HSE06 (partly with r2SCAN force constants) + T-matrix and Boltzmann transport predicts that a Mn-for-Ge substitution in zinc-blende GeSi (chemically ordered model, uncharged defects at 1E20/cm³, 3 unpaired e⁻ per defect) (remark: the same calculation in r2SCAN missed its lab check; leaves out scattering by the defect's spin or reorientation; rough, as its electronic state depends on the k-points; the real, disordered material conducts heat much less well) has a mean phonon relaxation rate due to defect scattering at 0.5 THz of 0.23 ns⁻¹, a mean phonon relaxation rate due to defect scattering at 1 THz of 5.7 ns⁻¹, a mean phonon relaxation rate due to defect scattering at 1.5 THz of 91 ns⁻¹, a mean phonon relaxation rate due to defect scattering at 2 THz of 240 ns⁻¹, a mean phonon relaxation rate due to defect scattering at 3 THz of 110 ns⁻¹ and a mean phonon relaxation rate due to defect scattering at 4 THz of 80 ns⁻¹.

rev-vdW-DF2 gives Al(C2H5)3 adsorbed on Al-terminated θ-CuAl2(001) precovered with 15.7 Al per nm² (A = 1.46 nm²) (remark: this method missed its lab check on clean surfaces) an E$_{ad}$ (negative = bound) of -1.17 eV and a shift in adsorption energy vs. the clean surface (positive if weaker) of 0.06 eV.